Computed values

Within PET-OMat-S (machine-learned potential), intermetallic Ca3MgCu2 (P4/mmm) (under biaxial strain of -1% in the (100) plane) is found to have a V/N of 25.0 Å³ per atom.
Ba3P2O8 (R-3m) (+4.5% shear strain between [1-100] and [11-20]) was studied in PBEsol, where its E_strain equals 2.965 meV per atom and its shearing stress equals 1.472 GPa.
Within PET-OMat-S (machine-learned potential), Ag2CdSiS2Se2 (Fmm2) is found to have a wavenumber of the lowest-lying optical phonon at the Brillouin zone centre (negative if imaginary) of 32.39 cm-1.
Cs2KLa3Te6 (cesium potassium lanthanum telluride) (C2/m) (in the Cs2KAc3Te6 lattice) was studied in r2SCAN, where its calculated smallest valence-to-conduction band gap at the same k-point equals 2.318 eV.
Within WC, ordered GaP0.5As0.5 (P3m1) (under biaxial strain of -0.5% in the (0001) plane) is found to have a V/N of 21.6 Å³ per atom.
InGa5AlP7 (indium gallium aluminum phosphide) (R3m) (in the InGa5AlAs7 lattice) was studied in rev-vdW-DF2, where its calculated smallest valence-to-conduction band gap at the same k-point equals 0.535 eV.
Within r2SCAN, intermetallic La2GaSn (Amm2) is found to have a V/N of 30.4 Å³ per atom.
Within r2SCAN, intermetallic MgScIrPt (P4mm) is found to have an electrical resistivity at 300 K of 10.8 uOhm cm.
KNa3C4N4 (Fmm2) was studied in PET-OMAD-S (machine-learned potential), where its ΔEf equals -0.16 eV atom⁻¹.
intermetallic Ta2W2Ti (P-1) was studied in PBEsol, where its unit-cell edge length a equals 2.782 Å, its lattice constant b equals 4.516 Å, its unit cell dimension c equals 6.986 Å, its crystallographic density Dx equals 15.68 g/cc, its average nearest-neighbour interatomic distance equals 2.758 Å and its mean Ti–neighbor distance (8 nearest neighbors) equals 2.790 Å.
Within r²SCAN+D3(BJ), Ga2SeS (P3m1) (+1.5% uniaxial strain along [1-100], other dimensions held) is found to have a wavenumber of the lowest-lying optical phonon at the Brillouin zone centre (negative if imaginary) of 19.15 cm-1.
KC2N2Br (C2/m) was studied in PBE0+SOC, where its calculated E_gap equals 7.35 eV.